- ordered Ba0.5Sr0.5F (R-3m): BLYP frequency of the lowest Γ-point optical mode (negative values denote imaginary frequencies) 64.22 cm-1
- CsRbAgSb (Ama2): r2SCAN frequency of the lowest Γ-point optical mode (negative values denote imaginary frequencies) 33.08 cm-1, average high-frequency dielectric constant 6.062, direction-averaged n(0) 2.462
- lead diselenide (PbSe2) (I4/mcm): PBEsol frequency of the lowest Γ-point optical mode (negative values denote imaginary frequencies) -47.66 cm-1
- NaCl-type cadmium selenide, under biaxial strain of +2% in the (001) plane, other dimensions fixed: PET-OMat-S (machine-learned potential) frequency of the lowest Γ-point optical mode (negative values denote imaginary frequencies) 41.69 cm-1
- FeCuZn6 (P4/mmm): PBEsol (remark: not the ground state) frequency of the lowest Γ-point optical mode (negative values denote imaginary frequencies) 104.2 cm-1
- AgCuSc2Se4 (I-42m), +1.5% [001] uniaxial strain: r2SCAN frequency of the lowest Γ-point optical mode (negative values denote imaginary frequencies) 28.02 cm-1, average high-frequency dielectric constant 7.171, direction-averaged n(0) 2.678
- Lu2WO6 (I-42m): HSE06 frequency of the lowest Γ-point optical mode (negative values denote imaginary frequencies) 69.18 cm-1
- ordered Mg0.25Zn0.75O (R3m): PBEsol frequency of the lowest Γ-point optical mode (negative values denote imaginary frequencies) 65.54 cm-1, direction-averaged lattice contribution to the thermal conductivity at 300 K 30.89 W/m·K, κL (⊥ c, 300 K) 35.17 W/m·K, directionally averaged lattice thermal conductivity at 300 K without isotope scattering 33.57 W/m·K
- CsZnTlF4 (I4mm), +2% uniaxial strain along [001]: PBEsol frequency of the lowest Γ-point optical mode (negative values denote imaginary frequencies) 31.60 cm-1, average high-frequency dielectric constant 2.938, direction-averaged n(0) 1.714, linear birefringence (e-ray index minus o-ray index) -0.052
- C2H3AgClN (P21/m), at a pressure of 6 GPa: HSE06+D3(BJ) frequency of the lowest Γ-point optical mode (negative values denote imaginary frequencies) 40.23 cm-1
- TiGe (P213), in the CrGe lattice: PBEsol frequency of the lowest Γ-point optical mode (negative values denote imaginary frequencies) 52.76 cm-1
- L12 Fe3Pt, -2.4% biaxial strain parallel to (110): r2SCAN frequency of the lowest Γ-point optical mode (negative values denote imaginary frequencies) 120.3 cm-1